Calculated properties

SrWF₆ [No. 149] | DFT-PBEsol | bulk elastic modulus: 28 GPa
Be₄Te₃O [No. 215] | MACE-MPA-0 (machine-learned potential) | bulk elastic modulus: 89 GPa